hexagonal TiZnGa intermetallic (space group P63/mmc) by r2SCAN+D3(BJ)-ATM → E_form -0.40 eV per atom
orthorhombic neodymium selenide NdSe3 (space group Cmcm), on the lattice of NdTe3 by BEEF-vdW → magnetic moment 0.75 Bohr magnetons per atom
monoclinic hafnium platinum telluride HfPt4Te10 (space group C2/m), at 3 GPa by DFT (LDA) → density of states within about 0.4 eV of the Fermi energy 0.386 states/eV per atom
rhombohedral ruthenium germanide Ru3Ge4 (space group R-3m) by PBEsol+DMFT → largest long-lived d-shell local moment in the paramagnetic state 0.126 Bohr magnetons, maximum equal-time d-shell moment 1.467 Bohr magnetons, quasiparticle mass renormalization 1.147
Cs2MgGeS4 (space group I-42m) by PET-MAD-S 1.6 (machine-learned potential) → lowest ω_opt(Γ) (< 0 if imaginary) 37.07 cm^-1
trigonal lead cadmium sulfide PbCd2S3 (space group P3m1) by DFT-HSE06 → E_form -0.59 eV per atom
AgHgS (space group Ima2) by TPSS → electron effective mass 0.42 m_0
triclinic mercury aluminum bromide HgAlBr4 (space group P-1) by rev-vdW-DF2 → mean atomic volume 31.1 A^3/atom